First-principles data

| formula | symmetry | case | method | remark | result |
|---|---|---|---|---|---|
| C4H5BrClN3 | P-1 | at 1 GPa | r2SCAN+D3(BJ) | doubtful | hole mass (harmonic mean over directions) 1.439 m_e |
| Ba2AcLaO4I2 | Cm | - | MACE-MPA-0 (machine-learned potential) | - | transverse speed of sound in a polycrystal 1.630 km/s; elastic Debye temperature 178.8 K |
| Co6Ru | C2/m | under biaxial strain of +0.5% in the (100) plane | GGA-PBEsol | - | density of states within about 0.2 eV of the Fermi level 1.458 states/eV per atom; spin polarisation near the Fermi level -28.46 %; largest spin moment on one atom 1.700 μB; energy relative to the unstrained cell 0.573 meV/atom; mean in-plane stress, positive in tension 1.618 GPa |
| BiO4Y | I4_1/amd | under biaxial strain of -2.4% in the (001) plane, other dimensions fixed | HSE | - | calculated smallest direct gap 2.513 eV |
| Lu3CuGeS7 | P63 | at 2.5 GPa | HSE | - | lattice constant a 9.590 Å; lattice constant c 5.740 Å; density 6.433 g/cm³; mean distance to the nearest neighbour 2.325 Å; shortest distance from S to its first shell of neighbours 2.176 Å; longest distance from S to its first shell of neighbours 2.224 Å |
| MoSSe | - | ultrathin sheet | GGA-PBEsol | doubtful | ionization potential 6.02 eV |
| La2Pd4SiSn3 | P-4m2 | - | r2SCAN+SOC | - | formation energy -0.84 eV per atom |
| InSc2Te | R3m | - | PET-OMAD-S (machine-learned potential) | - | volume 24.4 Å³ per atom |
| BePb3S4 | P-43m | - | GGA-PBEsol | - | formation energy -0.37 eV per atom |
| AuC4CuRb2 | P4/mmm | - | HSE06+BSE | - | binding energy of the lowest direct exciton 0.922 eV; energy of the lowest bright exciton 2.344 eV |
| AsCu2In4PSe4 | C222 | - | LDA | doubtful: it includes the strain energy of another functional's geometry | formation energy -0.33 eV per atom |
| Fe3SnTe2 | P6_3/mmc | - | rVV10 | - | formation energy 0.08 eV per atom |